Formula & System & Functional & Shortest Rh–Mo interatomic distance involving the solute [Å] & net Bader charge of the Rh solute [e] & Site volume of the Rh solute from Voronoi tessellation [Å³] \\
\hline
Rh at the Σ3 (110) twist grain boundary in bcc Mo & most stable site, one solute atom per 0.84 nm² & r²SCAN & 2.69 & -0.95 & 15.9 \\